Compound; Space group; Method; Result
Hf6MoIr5; Cmmm; DFT (r2SCAN); "avg. Bader vol. (Hf) 12.6 Å3; avg. Bader vol. (Mo) 19.3 Å3; avg. Bader vol. (Ir) 22.9 Å3"
C8H8Cl2Pt; P21/c; r2SCAN+rVV10; "number of electrons in occupied 5d states per Pt atom 8.3; DOS-weighted average of E − E_VBM over occupied Pt 5d states -2.68 eV; number of electrons in occupied 2p states per C atom 3.1; number of electrons in occupied 1s states per H atom 0.7; DOS-weighted average of E − E_VBM over occupied H 1s states -5.77 eV; number of electrons in occupied 3p states per Cl atom 5.5"
BaIrSn2; Cmcm; DFT (r2SCAN); "Im ε_inter at ħω = 3 eV 11; Im ε_inter at ħω = 5 eV 7.3"
ordered W₀.₇₅Mo₀.₂₅; P2/m; DFT (r2SCAN); "average W Bader charge -0.05 e; average Mo Bader charge 0.16 e"
PtZr; Cmcm; DFT (r2SCAN); "Im ε_inter at ħω = 3 eV 12; Im ε_inter at ħω = 5 eV 11"
CaFeSc₃; Pm3̄m; DFT (r2SCAN); "avg. Bader vol. (Ca) 18.1 Å3; avg. Bader vol. (Sc) 19.6 Å3; avg. Bader vol. (Fe) 48.2 Å3"
Ge₂Ru; C2/m; DFT (r2SCAN); "11 component of the elastic stiffness tensor in Voigt notation 341 GPa; 12 component of the elastic stiffness tensor in Voigt notation 88.6 GPa; 13 component of the elastic stiffness tensor in Voigt notation 95.2 GPa; 22 component of the elastic stiffness tensor in Voigt notation 249 GPa; 23 component of the elastic stiffness tensor in Voigt notation 93.7 GPa; 33 component of the elastic stiffness tensor in Voigt notation 293 GPa"
Cs₃O₄Pt₂; Cmcm; DFT (r2SCAN); "maximum sphere-projected spin moment 0.20 μB; stabilization energy of the best altermagnetic state over the best competing magnetic state -0.5 meV per magnetic atom"
FeGe₂Sr; P2₁/m; DFT (r2SCAN); DOS(EF) 0.38 per eV per atom
HfMgZr₆; P4/mmm; DFT (r2SCAN); "Im ε_inter at ħω = 3 eV 14; Im ε_inter at ħω = 5 eV 7.2"
BCa₂Ru₂Si₂; C2/m; DFT (r2SCAN); "avg. Bader vol. (Ca) 13.4 Å3; avg. Bader vol. (Ru) 22.3 Å3; avg. Bader vol. (Si) 19.9 Å3; avg. Bader vol. (B) 13.2 Å3"
Br₂ClRbSn; I4/mcm; r2SCAN+rVV10; "DOS-weighted average of E − E_VBM over occupied Br 4p states -3.75 eV; number of electrons in occupied 3p states per Cl atom 5.5; DOS-weighted average of E − E_VBM over occupied Cl 3p states -4.05 eV"